DFT results

LAK ΔSCF on r²SCAN geometries run on In-Ga-O in the amorphous phase (In:Ga at. ratio 1:2), Ga atom (neighbours O at 1.75, 1.79 and 1.82 Å; nearest metal Ga at 2.84 Å; 2.15 Å from the defect) at an O vacancy (charge +2; the missing O was bonded to 2 Ga; nearest metals Ga at 2.2 Å, Ga at 2.7 Å, Ga at 2.9 Å, In at 3.4 Å and In at 3.5 Å) (remark: not checked against measurements; a learned potential made the glass; without the cell's charged background, about 0.2 eV higher per unit of positive charge) finished: Ga 2p XPS binding energy shift vs. the mean over Ga atoms in the defect-free film = 1.03 eV
r²SCAN run on RhAl (Pm-3m), I interstitial migration (remark: not checked against measurements; the small cell strains the interstitial, raising its energy; the small cell strains the saddle, raising its energy) finished: 3D migration energy barrier E_m without zero-point correction = 0.73 eV, ZPE-corrected migration barrier for 3D diffusion = 0.72 eV